First-principles data

a (0 1 0)-oriented Ti3MoN2 surface (Imm2, orthorhombic) (film 4.2 angstroms in thickness) was studied in PET-OMat-S (machine-learned potential), where its surface energy per unit area equals 1.78 J m⁻². Within MACE-MPA-0 (machine-learned potential), Ru5Pt3 (C2) is found to have a Voigt–Reuss–Hill shear modulus of 148.3 GPa and a VRH-averaged elastic modulus E of 384.2 GPa. Within GGA-PBEsol, P substituting for S in shandite-type Ni3Sn2S2 (R-3m) (25% P) is found to have an electronic DOS in a window of about ±0.4 eV centered on the Fermi energy of 0.555 states/eV per atom. A Sb_{Te}^× center (3-fold site) in Sb2Te3 (R-3m, rhombohedral) (tellurium-rich, 35 atoms/cell) was studied in PBEsol+D3 (remark: doubtful: it includes the strain energy of another functional's geometry), where its defect formation energy equals 0.82 eV. Within GGA-PBEsol, VNbC2 (P-6m2, hexagonal) is found to have an E_form of -0.44 eV/atom. Within MACE-MPA-0 (machine-learned potential), a neutral Li vacancy in ilmenite-type LiNbO3 (R-3) (40-atom cell, from the pure elements) is found to have a defect formation energy of 3.72 eV. Within DFT-LDA, a sheet of Hf2N2ClBr (R3m) (1 layer) (remark: doubtful: it includes the strain energy of another functional's geometry) is found to have an E_form of -2.14 eV/atom. Within GGA-PBEsol, Zr substituting for Sc in ScBiO3 (R3c) (1 in 6) is found to have a ΔE_sub of 1.34 eV. An isolated sheet of PtSSe (P21/m, monoclinic) (2 monolayers) was studied in r²SCAN+D3(BJ), where its valence band maximum below the vacuum level equals 5.61 eV. A V_{Si}^× center (site 3 of 5) in Si5GeN8 (Pm, monoclinic) (28-atom cell, μi = μi(pure element)) was studied in rSCAN (remark: doubtful: it includes the strain energy of another functional's geometry), where its defect formation energy equals 12.00 eV. Nb4Si3C (Pm-3m, cubic) was studied in GGA-PBE, where its volume equals 15.6 Å3/atom. Within optB88-vdW, a (0 0 1)-oriented rock-salt MnO surface (film 6.5 angstroms in thickness) (remark: not the ground state) is found to have a surface energy per unit area of 0.97 J m⁻². a (0 1 0)-oriented FeNiB2 surface (Amm2, orthorhombic) (film 7.1 angstroms in thickness) was studied in GGA-PBEsol, where its nearest-neighbor distance averaged over all atoms equals 1.925 Å, its slab thickness between the outermost nuclei equals 5.679 Å and its shortest interatomic distance equals 1.751 Å. a (10-10)-oriented Hg2SSe surface (P63mc, hexagonal) (film 11.3 angstroms in thickness) was studied in DFT-LDA, where its surface energy per unit area equals 0.38 J m⁻². Experimentally, Ag2SO4 (Fddd) has a formation enthalpy of -170.5 kcal/mol (II, 298 K). Within SevenNet-l3i5 (machine-learned potential), thenardite-type Ag2SO4 is found to have an E_form of -0.86 eV/atom. Within DFT-LDA, CrSiTe3 (R-3) is found to have an electron effective mass of 0.90 m_e. a (0 1 0)-oriented HfSiO4 surface (Cmmm, orthorhombic) (film 6.6 angstroms in thickness) was studied in GGA-PBE, where its valence band maximum below the vacuum level equals 7.28 eV. The (0001) surface of alpha-B (R-3m) (8.3 Å film) was studied in r²SCAN, where its surface energy per unit area equals 3.76 J m⁻². a (1 1 0)-oriented MnNiZn2 surface (P4/mmm, tetragonal) (film 5.6 angstroms in thickness) was studied in DFT-LDA, where its net magnetization equals 0.73 μB/atom. a (1 1 0)-oriented rock-salt TiN surface (Fm-3m, cubic) (film 8.9 angstroms in thickness) was studied in GGA-PBE, where its total DOS at the Fermi energy equals 0.375 states/eV per atom. Within GGA-PBEsol, a (1 0 0)-oriented RuNi2Si6 surface (I4/mmm, tetragonal) (film 3.9 angstroms in thickness) is found to have a work function of 4.54 eV. The (001) surface of YNbO4 (P2/c) (8.0 Å film) was studied in HSE06@PBE, where its electron affinity χ equals 2.88 eV. AlIn2GaAs2P2 (Cmm2, orthorhombic) was studied in HSE (remark: doubtful: it includes the strain energy of another functional's geometry), where its enthalpy of mixing ΔH_mix from the P-42m end members AlIn2GaAs4 and AlIn2GaP4 equals 6.508 meV/atom. AgCrTiS4 (Imma, orthorhombic) was studied in MACE-MPA-0 (machine-learned potential), where its volume equals 19.6 Å3/atom. Within DFT-LDA, an isolated sheet of W2Se3S (Cm, monoclinic) (1-layer-thick film) (remark: doubtful) is found to have an electron affinity χ of 4.06 eV. Within SevenNet-l3i5 (machine-learned potential), InSbTe3 (R3m) (remark: doubtful: it includes the strain energy of another functional's geometry) is found to have an E_form of -0.19 eV/atom. a (1 1 0)-oriented YInN2 surface (P4/mmm, tetragonal) (film 7.2 angstroms in thickness) was studied in GGA-PBE, where its surface energy per unit area equals 0.80 J m⁻². a (0 0 1)-oriented Pb3Se2Te surface (Immm, orthorhombic) (film 13.2 angstroms in thickness) was studied in GGA-PBEsol, where its surface energy per unit area equals 0.39 J m⁻². When undoped PbI2 (P-3m1) is measured, the band gap is 2.32 eV (298 K, direct). Within HSE, a S_{I} center (site 3 of 6) in 6H-PbI2 (1 out of 24) is found to have a calculated widest band gap in the vicinity of the Fermi level of 2.691 eV, a calculated HOMO-LUMO gap of 0.000 eV, a net magnetic moment of the simulation cell (spin only) of 1 μB and a maximum site-projected spin moment of 0.235 μB. La3FeO6 (R3, rhombohedral) was studied in GGA-PBEsol, where its maximum site-projected spin moment equals 3.753 μB. Within r²SCAN, a neutral Si vacancy in Co3NiSi8 (Pm-3m) (24-atom cell) is found to have an electronic DOS in a window of about ±0.4 eV centered on the Fermi energy of 0.347 states/eV per atom. An isolated sheet of Hg3AsSe3SI (P63mc, hexagonal) (2 monolayers) was studied in PBE+D3(BJ), where its energy of cleavage equals 0.44 J m⁻².